the reaction CHCF2* → CCF2* + H* on Ir(100) by optB88-vdW//rev-vdW-DF2 (remark: the same calculation in rev-vdW-DF2 missed its lab check; the saddle has no imaginary mode on a rigid slab) => activation energy from the adsorbed reactant 0.78 eV
SiHCl3/wz-ZnO(10-10) (clean), coverage 0.75 per nm², reacted: split into SiHCl2 (on O and Zn) and Cl (on Zn), 1 Si-Cl bond opened by ωB97M-V//r2SCAN+rVV10 (remark: not checked against measurements; other products may be lower) => ΔE_ads, reactive, from the gas phase (exothermic < 0) -2.94 eV
TaN(001)/a-HfO2/TaN(001) stack with 4.8 extra O atoms per nm², N atom (bonded to 5 Ta at 2.18 to 2.29 Å; 3.2 Å from the defect's centre; in the electrode's outer plane) at N on O's site (2.1 Å into the amorphous HfO2 from the electrode's outer plane) in a stack by PBEsol ΔSCF on r2SCAN geometries (remark: atoms' shifts narrowly missed their lab check; one small model of the interface; the stack has a lower, rebuilt form; includes a wider rearrangement of the stack) => defect-induced shift in the N 1s binding energy of the same atom 0.42 eV, initial-state term of ΔE_B(N 1s) relative to the same atom in the defect-free model 0.35 eV, final-state (screening) contribution to the N 1s binding energy shift relative to the same atom in the defect-free structure 0.07 eV
clean (111) surface of palladium, surface Pd atom (bonded to 9 Pd, and to N of the adsorbate; 0.1 Å above the adsorbate-free surface's top heavy atom; one of 2 alike) beside the adsorbed product of the step NH3 → NH2* + H* (NH3 dissociates at a bond to H), coverage 0.95 per nm² by r2SCAN on r2SCAN+rVV10 geometries (remark: the product may have lower forms) => initial-state Bader charge of Pd (no core hole) 0.15 e, Bader charge on Pd in the core-hole state, including the charge of the hole 0.28 e, spread of the Pd 3d5/2 initial-state shifts across like atoms (highest minus lowest) 0.07 eV
amorphous InZnO_x (In/Zn = 1/1), In atom (bonded to 5 O; 3.98 Å from the defect) at interstitial H (charge -1; as H on metal; nearest metals Zn at 1.7 Å, Zn at 1.8 Å, Zn at 2.8 Å, Zn at 3.1 Å and In at 3.5 Å) by r2SCAN meta-GGA (remark: not checked against measurements; a learned potential made the glass; usually not the lowest form at this charge; without the cell's charged background, about 0.2 eV higher per unit of positive charge; with the core hole its sign may differ) => initial-state In 1s core-level binding energy shift relative to the In average in the defect-free film 0.11 eV, initial-state contribution to the In 1s binding energy shift, referenced to the same atom with no defect present -0.10 eV
the reaction Hf(CH3)Cp2* → HfCp2* + CH3* on Si-terminated HfSi(210) (axes b < c < a) by harmonic transition-state theory on RPBE//rev-vdW-DF2 => decadic logarithm of the forward rate coefficient in s⁻¹ at 200 °C 5.3, decadic logarithm of the forward rate coefficient in s⁻¹ at 300 °C 6.6, decadic logarithm of the forward rate coefficient in s⁻¹ at 400 °C 7.6, log10 of the reverse reaction rate per site in s⁻¹ at unit coverages and 300 °C 13.1
amorphous In-Ga-Zn oxide (In:Ga:Zn = 1:3:2), Zn atom (bonded to 4 O; 3.79 Å from the defect) at interstitial H (charge -1; as H on metal; nearest metals Zn at 1.6 Å, Ga at 1.9 Å, Ga at 2.7 Å, Zn at 2.7 Å and Zn at 3.6 Å) by LAK on r2SCAN geometries (remark: such values missed their lab check; a learned potential made the glass; usually not the lowest form at this charge) => ⁶⁷Zn quadrupole coupling C_Q (eQV_zz/h) 7.2 MHz
Ca/Sn co-substituted wurtzite AlN with cation-site fractions of 8.33% Ca and 8.33% Sn, stress-free, one quasi-random Al40Ca4Sn4N48 cell, uniform polarization reversal through the layered hexagonal structure by DFT-LDA (remark: not checked against measurements) => barrier height for polarization switching 201.5 meV per formula unit, energy of the polarization-reversed state with respect to the starting state, for a fixed dopant arrangement 5.5 meV per formula unit, spontaneous polarisation along c, taken as half the switched charge 128.2 μC/cm2
B replacing one Ge atom near the interface of the GeO2/Ge(001) stack after H addition, 3.6 Å into the Ge from interface 1 by HSE06 hybrid DFT (remark: one site in one model; shallow levels aren't counted) => stable defect charge at E_F − E_V = 0, with E_V that of Ge 0.00 e, stable charge state with the Fermi level at the conduction band minimum of Ge -2 e
the reaction MoI4(g) + 8 SiH3Cl(g) → MoSi2(s) + 4 SiCl2(g) + 2 SiI2(g) + 12 H2(g) by rev-vdW-DF2 (remark: this method missed its lab check, putting depositions too far uphill) => ΔE_elec of reaction 4.21 eV, reaction free energy ΔG(T = 200 °C, p_i = 1 bar for each gas) -1.56 eV, reaction free energy ΔG(T = 300 °C, p_i = 1 bar for each gas) -2.63 eV, reaction free energy ΔG(T = 400 °C, p_i = 1 bar for each gas) -3.70 eV
IGZO [R3m], arsenic-for-indium substitution, ordered model, neutral, 1e20 defects/cm³ by PBEsol (partly with r2SCAN force constants) + T-matrix and Boltzmann transport (remark: the same calculation in r2SCAN missed its lab check; the real, disordered material conducts heat much less well) => mean phonon scattering rate at 0.5 THz due solely to defect-induced IFC changes 0.014 ns⁻¹, mean phonon scattering rate at 1 THz due solely to defect-induced IFC changes 0.38 ns⁻¹, mean phonon scattering rate at 1.5 THz due solely to defect-induced IFC changes 48 ns⁻¹
initially bare W(110), after adding 14.2 O per nm², one impact of a neutral 25 eV Ar atom, incident along the normal, aimed at a point 0.1 Å from the highest W atom, on a line that passes 1.59 Å from O 1.2 Å above the top and 1.61 Å from O 1.2 Å above the top, slab at 0 K, depths below the host's highest atom, negative above it by r2SCAN molecular dynamics (remark: one trajectory, not a mean) => projectile–nearest-atom separation at 1.2 fs 3.46 Å, projectile–nearest-atom separation at 7.1 fs 2.90 Å, projectile–nearest-atom separation at 13 fs 2.39 Å, projectile–nearest-atom separation at 19.1 fs 2.03 Å, projectile–nearest-atom separation at 27.2 fs 1.74 Å, projectile–nearest-atom separation at 30.4 fs 1.66 Å
β-Si3N4(0001) with 6.0 NH2 and 6.0 NH per nm², reaction N-AlMe(NH2)* + NH3 → N-Al(NH2)2* + CH4 (co-reactant's ligand exchange; following N-H* + AlMe3 → N-AlMe2* + CH4 and then N-AlMe2* + NH3 → N-AlMe(NH2)* + CH4; the grafted Al is bonded to one N and two NH2 of the surface), 1.50 nm² cell by RPBE//r2SCAN+rVV10 (remark: not checked against measurements) => ΔE_ads of the pre-reaction complex (negative when bound) -0.13 eV, energy of reaction ΔE_r (reactants and products both separated) -0.87 eV, net energy change for adsorption plus surface reaction, starting from separated reactants and excluding product desorption -0.78 eV, energy required to desorb the gaseous product -0.09 eV
SiO2 on the polar faces of 4H-SiC, C atom (bonded to 3 C at 1.52 to 1.56 Å; 0.5 Å from the defect's centre; 5.7 Å into the 4H-SiC from the interface at the Si face (0001) of 4H-SiC) at a Si vacancy (charge +1; spin moment 1 μB; 5.8 Å into the 4H-SiC from the interface at the Si face (0001) of 4H-SiC) in a stack by HSE06 hybrid DFT (remark: one small model of the interface; atoms move off their sites) => C IAO charge (ground state) -0.04 e
HfSSe-on-HfS2 bilayer, AbC CbA stacked, with the HfSSe layer ordered Se-Hf-S upward, sites lettered from the bottom, anions in capitals, strained to a common lattice by DFT-LDA (remark: not checked against measurements) => relative energy ΔE (reference: AbC AcB stacking) 55.56 meV per unit cell, spacing of the atomic planes bounding the van der Waals gap 3.453 Å, ΔV (top vacuum − bottom vacuum) 101.5 mV
surface step CHOH* → CH* + OH* on silicon/titanium-terminated C54-TiSi2(131), cell axes a < b < c by optB88-vdW//rev-vdW-DF2 (remark: not checked against measurements) => ΔE_rxn (species adsorbed separately) -1.81 eV
layered hexagonal (held flat) AlN with Y on 8.33% of the cation sites, clamped to the wurtzite phase's (0001) plane at -2% biaxial strain, one quasi-random Al44Y4N48 cell by r2SCAN+rVV10 => effective coordination number of Al 3.2, average bond length of Al 1.783 Å, effective coordination number of Y 4.1, average bond length of Y 2.115 Å, effective coordination number of N 3.1, average bond length of N 1.786 Å
C [Fd-3m], Re on C's site, net spin 2 μB at charge +1 and 1 μB at charge 0 by r2SCAN meta-GGA (remark: such values missed their lab check) => emission linewidth at 0 K for electron capture by the +1 charge state 0.14 eV, free-to-bound emission linewidth at 0 K (hole capture in charge state 0) 0.14 eV
F-covered AlN(0001) (3 F per 4 topmost Al), Cl atom (bonded to B, and to Al of the surface; one of 2 alike) of intact adsorbed BCl3, coverage 1.00 per nm² by PBEsol ΔSCF on r2SCAN+rVV10 geometries (remark: its lab check passed, but had no case like this; the slab has an unscreened polarization field; the slab's own field lowers the top's lines by roughly 0.55 eV against the substrate's; a bond of the surface opens) => Cl 2p3/2 core ionization energy (relative to the vacuum level of the surface with no adsorbate, calibrated using one experimental peak) 206.55 eV
regular network Si-O bond near the interface of a-SiO2 with an a-HfO2 overlayer, 1.3 Å into the amorphous SiO2 from interface 1, total charge 0, reaction: among the atoms of Si-O + NH3, a step that breaks Hf-O, Hf-O, Si-O, Si-N and N-H and forms Si-N and O-H by HSE06 + transition-state theory with a kT/h prefactor (remark: one path at one site in one model; a more direct path may be much lower; may include a change elsewhere in the stack; not checked against measurements) => log10 of the forward rate constant (s⁻¹) from the ZPE-corrected barrier at 125 °C -4.1, log10 of the forward rate constant (s⁻¹) from the ZPE-corrected barrier at 400 °C 3.1, log10 of the reverse-reaction rate per second with zero-point vibrational energy correction, 125 °C 0.6, log10 of the reverse-reaction rate per second with zero-point vibrational energy correction, 400 °C 5.8
cleavage of hydrogen from surface-bound AlHF, with AlF and H both staying adsorbed, on Ni2Al3(10-11) terminated by aluminum by optB88-vdW//rev-vdW-DF2 (remark: the same calculation in rev-vdW-DF2 missed its lab check) => activation energy from the adsorbed reactant 0.38 eV
sinoite (disilicon dinitride oxide), phosphorus-for-silicon substitution neighboring a fluorine-for-oxygen substitution, charge +1, spin 1/2, about C1 symmetry, nucleus: Si with 1 O at 1.61 Å and 3 N at 1.71 to 1.76 Å, 3.07 Å from the atom with the most spin by DD-PBE0 on HSE06 geometries => Voronoi spin population of the atom 0.008 electrons
3C-SiC [F-43m], Cl on C's site, charge +1 by HSE06 (partly with r2SCAN force constants) + T-matrix (remark: not checked against measurements; the defect's scattering is probably a little low; a charged defect's resonance can depend on the cell's size; from a small supercell, whose images affect the defect strongly) => first (lowest) phonon-scattering resonance frequency, from phase shifts, whether sharp or broad 6.0 THz
amorphous In-Ga-Zn oxide (In:Ga:Zn = 4:2:3), Zn atom (with a share of the trapped electrons; neighbours O at 1.86, 2.00 and 2.21 Å; nearest metal In at 2.60 Å; 1.64 Å from the defect) at an O vacancy with one H 3.7 Å away (charge -1; as H on metal; the missing O was bonded to 1 In, 1 Ga and 2 Zn; the metals nearest to the vacant site are Zn at 1.6 Å, In at 2.0 Å, In at 2.2 Å, Zn at 2.3 Å and Ga at 3.0 Å) by LAK ΔSCF on r2SCAN geometries (remark: not checked against measurements; a learned potential made the glass; it may ionize in a larger cell; metals trap two of the electrons, and in HSE06 such forms are almost never as stable as charge +1; without the cell's charged background, about 0.2 eV higher per unit of positive charge) => Zn 2p XPS binding energy shift vs. the mean over Zn atoms in the defect-free film 0.12 eV
a Si dangling bond (backed by two O and one Si) near the interface of SiO2 on Si(001) (model 2), 0.9 Å into the amorphous SiO2 from interface 1, total charge 0, reaction: Si-F → bare Si + F in a nearby bond by HISS (remark: one path at one site in one model; a route with other bond changes is lower; the end is hardly a minimum; not checked against measurements) => reverse barrier 0.00 eV
tungsten silicide [I4/mmm], added Sn atom, having taken the site of one Si, which it pushed off by r2SCAN meta-GGA => local magnetic moment on Sn 0 μ_B, relaxation volume 28.0 Å^3, d_min(Sn-W) 2.69 Å, d_min(Sn-Si) 2.71 Å
bare monoclinic ZrO2(-111), surface Zr atom (bonded to 6 O, and to F of the adsorbate; 0.8 Å below the adsorbate-free surface's top heavy atom; one of 2 alike) beside intact adsorbed ClF3, coverage 0.75 per nm² by r2SCAN ΔSCF on r2SCAN+rVV10 geometries (remark: its lab check passed, but had no case like this; its calibration, in a metal, may not carry over; at best metastable, as a reacted form is lower; less sure for a transition metal in a compound) => Zr 3d5/2 core ionization energy (relative to the vacuum level of the surface with no adsorbate, calibrated using one experimental peak) 186.69 eV
the reaction CH3C(O)O* + O* → CH2C(O)O* + OH* on Rh(100) by rev-vdW-DF2 (remark: this method missed its lab check) => E_act vs. separately adsorbed reactants 0.98 eV
SnF4(001) surface, reaction Sn(CF3COO)3* + F* → Sn vacancy + SnF(CF3COO)3(g) at a top Sn atom (originally bonded to 6 F), 1.65 nm² cell by r2SCAN+rVV10 (remark: not checked against measurements; a state may be metastable) => energy cost of releasing the etch product from the surface into the gas phase 3.47 eV
reaction of Ga(C2H5)(NH2)2 with NH3 to form Ga(NH2)3 and C2H6 in the gas phase by ωB97M-V//ωB97X-D3(BJ) => transmission coefficient κ (Eckart tunneling, highest TS, 100 °C) 9.4, transmission coefficient κ (Eckart tunneling, highest TS, 200 °C) 3.3, transmission coefficient κ (Eckart tunneling, highest TS, 300 °C) 2.1, transmission coefficient κ (Eckart tunneling, highest TS, 400 °C) 1.7
thermal ALD of NiSi with consecutive Ni(PF3)4, SiCl4 and H2 exposures on Ni/Si-terminated NiSi(010), axis setting b < a < c, doses: 10 Pa for 2 s then 100 Pa for 10 s then 100 Pa for 10 s, with 5 s purges by a mean-field microkinetic model on optB88-vdW//rev-vdW-DF2 (worse than guessing on published processes) (remark: this model missed its lab check; no growth of NiSi; that may be false, as this functional puts deposition too far uphill) => net Ni atom uptake per ALD cycle at 100 °C 0.00 atoms/nm², net Si atom uptake per ALD cycle at 100 °C 0.00 atoms/nm², net Ni atom uptake per ALD cycle at 200 °C 0.00 atoms/nm², net Si atom uptake per ALD cycle at 200 °C 0.00 atoms/nm², net Ni atom uptake per ALD cycle at 300 °C 0.00 atoms/nm², net Si atom uptake per ALD cycle at 300 °C 0.00 atoms/nm²
gas-phase dissociative ionization e⁻ + Mo(NtBu)F → MoF⁺ + NtBu + 2 e⁻ by CCSD(T)//ωB97X-D3(BJ) (remark: not checked against measurements; a large triples correction) => thermodynamic energy threshold E_thr at 0 K 13.16 eV